| Compound | Space group | Case | Functional | Remark | Result |
|---|---|---|---|---|---|
| ZnIn₂ | #65 | - | PBEsol | - | calculated band-gap energy 0.00 eV |
| MgZn₂S₃ | #119 | applied [001]–[110] shear of +2.25% | r2SCAN0 | - | calculated minimum direct band gap 4.602 eV |
| Rb₄Li₄Te₃Se | #107 | - | WC | - | effective mass of electrons 0.24 mₑ |
| CsErS₂ | #166 | - | PBEsol+SOC | - | calculated band-gap energy 0.00 eV |
| Ba₃LaY₃O₉ | #146 | - | r2SCAN | - | highest zone-center phonon frequency of the computed cell 643.6 1/cm |
| Pb4O2F2IBr | Cmm2 | - | HSEsol | - | reciprocal of the direction-averaged inverse hole effective mass 1.159 mₑ; Hill-averaged shear modulus GH 18.53 GPa; aggregate Young's modulus Y (VRH) 47.78 GPa; highest zone-center phonon frequency of the computed cell 443.0 1/cm; mixing energy relative to Pb₂OFI and Pb₂OFBr in the Cmme structure 4.465 meV atom⁻¹; Voigt-Reuss-Hill Poisson ratio ν_VRH 0.289 |
| Hg₂MgSeTe₂ | #8 | - | HSEsol | - | calculated minimum direct band gap 0.721 eV |
| PdNiGe | #129 | +1.5% [110] uniaxial strain, lateral dimensions fixed | PET-OMat-S (machine-learned potential) | without LO-TO splitting | ω_max(Γ) 280 1/cm |
| B1 SrO | - | +1.6% (001) biaxial strain, out-of-plane dimension fixed | r2SCAN | - | energy relative to the unstrained structure 5.992 meV atom⁻¹; mean biaxial stress (tension positive) 3.330 GPa |
| HgMg₃S₄ | #160 | - | PBEsol | - | cell volume per atom 23.2 Å³ per atom |
| VSe₂ | #194 | using the VS₂ cell parameters | r2SCAN+D3(BJ) | - | lowest optical phonon frequency at Γ (imaginary shown as negative) 41.12 1/cm |
| TiPtSi | #216 | at p = 3 GPa | PBEsol | - | calculated band-gap energy 0.91 eV |